At the RPBE+D4 level, diffusion of the pair of substitutional S and a vacancy on Si sites in bulk C54 TiSi2 (remark: the same calculation in r2SCAN missed its lab check) shows a migration barrier of 1.07 eV.